Simulation summary

Formula & Space group & System & Theory & Quadrupole interaction constant eQV_zz/h for zirconium-91 [MHz] & Voronoi atomic spin population ρ [electrons] \\
\hline
monoclinic ZrO2 & P21/c, no. 14 & complex formed by a C dopant on an O site and a Si dopant on a Zr site, charge +3, spin 1/2, on the O site with 3 Zr at a mean 2.09 Å, about C1 symmetry, nucleus: Zr with 6 O at 2.02 to 2.26 Å and 1 C at 2.73 Å, 2.73 Å from the atom with the most spin & r2SCAN on HSE06 geometries & 53.4 & 0.083 \\